Within GGA-PBEsol, orthorhombic TiNbGe<sub>2</sub> [Cmmm] (shear strain of +2.4% between the [010] and [001] directions) is found to have a mean distance to the nearest neighbour of 2.596 Å, a shortest distance from Ti to its first shell of neighbours of 2.577 Å and a longest distance from Ti to its first shell of neighbours of 2.577 Å.

Within r²SCAN, orthorhombic ordered PtGe<sub>0.5</sub>Si<sub>0.5</sub> [Pmma] ((001) plane strained biaxially by +2%, remaining dimensions unchanged) is found to have a mean distance to the nearest neighbour of 2.469 Å, a shortest distance from Ge to its first shell of neighbours of 2.468 Å and a longest distance from Ge to its first shell of neighbours of 2.633 Å.

orthorhombic SiC [Pmma] (in the unit cell of GeC) was studied in r²SCAN, where its mean distance to the nearest neighbour equals 1.926 Å and its mean distance from the Si site to its first shell of neighbours equals 1.956 Å.

TbTe2 [P4/nmm] (+2.25% biaxial strain in the (001) plane, other dimensions held) was studied in GGA-PBEsol, where its mean distance to the nearest neighbour equals 3.164 Å, its shortest distance from Te to its first shell of neighbours equals 3.152 Å and its longest distance from Te to its first shell of neighbours equals 3.316 Å.